Simulation summary

With r2SCAN meta-GGA, we obtain for Y2MnRh2 (space group Immm, No. 71) a formation enthalpy of -0.74 eV per atom.
With DFT-LDA, we obtain for Sr4Ag4AsPBi2 (space group P3m1) (2 + 2 superlattice) (remark: doubtful: it includes the strain energy of another functional's geometry) a formation enthalpy of -0.67 eV per atom.
With DFT (PBEsol), we obtain for Hf4ZnSn (space group P4/nmm, No. 129) ((2+2) SL) a formation enthalpy of -0.21 eV per atom.
Calculations on CsCl-type RhIn (space group Pm-3m) with OFR2 yield a formation enthalpy of -0.44 eV per atom.
With DFT (PBEsol), we obtain for La2Rh2Pd2BiSbAs2 (space group P21/m, No. 11) ((2+2) SL) a formation enthalpy of -0.93 eV per atom.
With r2SCAN meta-GGA, we obtain for Ti2AlInN (space group P2/m) (1 + 1 superlattice) a formation enthalpy of -0.94 eV per atom.
With HSE06 hybrid DFT, we obtain for Na2Cu2BrClI2 (space group P3m1) (2 + 2 superlattice) a formation enthalpy of -1.08 eV per atom.
With DFT (PBEsol), we obtain for ZrAuGa (space group P63/mmc, No. 194) a formation enthalpy of -0.64 eV per atom.
Calculations on MoWN4 (space group P-6m2) (1 + 1 superlattice) with PET-OMAD-S (machine-learned potential) yield a formation enthalpy of -0.48 eV per atom.
Calculations on Pd4CoNi (space group P4/nmm, No. 129) with OFR2 (remark: doubtful: it includes the strain energy of another functional's geometry) yield a formation enthalpy of 0.00 eV per atom.
Calculations on Y4AlGaSn4 (space group Pmmm) (1 + 1 superlattice) with HSE06 hybrid DFT (remark: doubtful: it includes the strain energy of another functional's geometry) yield a formation enthalpy of -0.69 eV per atom.
With r2SCAN meta-GGA, we obtain for HfCuGa (space group P63/mmc, No. 194) a formation enthalpy of -0.42 eV per atom.